{"compound": "gas-phase dissociative ionization e⁻ + AlHMe → AlMe + H⁺ + 2 e⁻", "method": "r2SCAN-D4//ωB97X-D3(BJ)", "remark": "not checked against measurements", "0 K thermochemical limit for the reaction [eV]": 15.81}
{"compound": "gas-phase dissociative electron attachment e⁻ + HiPr-fmd → CH3CHNCHNHCH(CH3)2⁻ + CH3", "system": "parent molecule: N,N'-diisopropylformamidine", "method": "PBE0-D3(BJ)//ωB97X-D3(BJ)", "remark": "not checked against measurements", "0 K thermochemical limit for the reaction [eV]": 3.19}
{"compound": "gas-phase negative ion formation via e⁻ + OsO2Cl → OsOCl + O⁻", "method": "CCSD(T)//ωB97X-D3(BJ)", "remark": "not checked against measurements; some of this molecule's thresholds have a large triples correction; includes a large, rough spin-orbit shift", "0 K thermochemical limit for the reaction [eV]": 4.55}
{"compound": "gas-phase dissociative electron attachment e⁻ + SbEt2 → SbEt⁻ + C2H5", "method": "CCSD(T)//ωB97X-D3(BJ)", "remark": "not checked against measurements", "0 K thermochemical limit for the reaction [eV]": 1.03}
{"compound": "the gas-phase dissociative electron attachment e⁻ + MoCl3(PMe3)2 → MoCl3(PMe3)⁻ + PMe3", "method": "PBE0-D3(BJ)//ωB97X-D3(BJ)", "remark": "not checked against measurements", "0 K thermochemical limit for the reaction [eV]": -0.51}
{"compound": "gas-phase dissociative electron attachment e⁻ + Te(OH)(OMe) → Te(OH) + OCH3⁻", "method": "B2GP-PLYP-D3(BJ)//ωB97X-D3(BJ)", "remark": "not checked against measurements", "0 K thermochemical limit for the reaction [eV]": 0.86}
{"compound": "the gas-phase dissociative ionization e⁻ + SiH2(NHMe2) → SiH2⁺ + HNMe2 + 2 e⁻", "method": "PBE0-D3(BJ)//ωB97X-D3(BJ)", "remark": "not checked against measurements", "0 K thermochemical limit for the reaction [eV]": 10.44}
{"compound": "gas-phase dissociative ionization e⁻ + 1-C6H12 → CH3CH2CH2CHCHCH2⁺ + H + 2 e⁻", "system": "parent molecule: 1-hexene", "method": "PBE0-D3(BJ)//ωB97X-D3(BJ)", "0 K thermochemical limit for the reaction [eV]": 10.66}